Computed values

TiCo in Pnma, (100) face, 13.0 Å slab / TASK / mean density of states in a window of roughly ±0.2 eV centred on E_F: 0.716 states/eV per atom
CoNiCuSi in F-43m, Mn substituting for Co, 1 in 8 / r2SCAN / mean density of states in a window of roughly ±0.4 eV centred on E_F: 0.460 states/eV per atom / spin polarization P close to the Fermi level: -15.58 %